Simulation summary

PET-OMAD-S (machine-learned potential) predicts that a neutral Y vacancy in Mg5Y (space group R32) (24-atom cell, Mg-rich) has a defect formation energy of 0.80 eV.
PBEsol predicts that a neutral V$_{Pb}$ center (site 1 of 2) in Pb$_2$NiPtO$_6$ (space group R3, No. 146) (40-atom simulation cell, with respect to the elemental phases) (remark: not the ground state) has a defect formation energy of 2.88 eV.
PBEsol predicts that a neutral V$_{Al}$ center in AlAu$_4$ (space group I4/m, No. 87) (gold-rich, 25 atoms/cell) has a defect formation energy of 0.47 eV.
SG4 predicts that a neutral V$_{W}$ center (next to 3 Mo, 4 Ta and 7 W) in MoW$_4$Ta$_2$ (space group R$\bar{3}$m, No. 166) (28-atom simulation cell, with respect to the elemental phases) (remark: doubtful: it includes the strain energy of another functional's geometry) has a defect formation energy of 4.23 eV.